First-principles data

Compound & System & Theory & Quadrupole coupling eQVzz/h of ²⁷Al [MHz] & Net spin on the atom (in its Voronoi cell) [electrons] \\
\hline
wurtzite aluminum nitride & $\mathrm{B_{Al}}$–$\mathrm{C_{N}}$ pair, charge +2, spin 1/2, about Cs symmetry, nucleus: Al with 3 N at 1.85 to 1.89 Å and 1 C at 2.33 Å, 2.33 Å from the atom with the most spin, mean of 2 alike & PBEsol on HSE06 geometries & 14.8 & 0.046 \\